First-principles data

H interstitial defect near the Al2O3–In0.5Ga0.5As(110) interface, 0.3 Å into the amorphous Al2O3 from interface 2, the lower (110) face of In0.5Ga0.5As against Al2O3, bonded to 1 As at charge +1, bonded to 1 Al + 1 Ga at charge -1 | HSE (remark: one site in one model) | total spin magnetization in charge state +1: 0.00 Bohr magnetons | shortest bond length of the H atom, to As, charge state +1: 1.512 Å | IAO atomic charge of H for the defect in charge state +1: -0.01 e
the aqueous cleavage of the Si-O bond of Si(OH)3-OB(OH)2 (a cluster model of borosilicate glass) by HF2⁻ with NH4⁺, 3 further explicit waters, etchant at 1 mol/L, its parts already together, associative path | LC-ωPBE-D3(BJ)/SMD//B3LYP-D4 (remark: this method missed its lab check) | relative free energy of the product complex (PC) at 25 °C, with the sum of the isolated reactants set to zero: 10.4 kJ mol⁻¹
5L WS2 with AbA/CaC/BcB/CbC/BcB stacking, sites labeled bottom to top, uppercase for anions and lowercase for cations | rev-vdW-DF2 (remark: not checked against measurements; this method probably binds layers somewhat too strongly) | interlayer binding energy E_b per interface: 22.71 meV/Å²
dissociation of adsorbed MoOCl4 into adsorbed MoOCl3 and Cl on CO-precovered Mo(321) (7.2 CO per nm²), 1.11 nm² surface supercell | optB88-vdW//rev-vdW-DF2 (remark: the same calculation in rev-vdW-DF2 missed its lab check on clean surfaces' barriers; the layer rearranges into a higher form than its reference, and a lower one may exist) | difference in gas-referenced transition-state energy between the covered and clean surfaces (covered − clean): 2.46 eV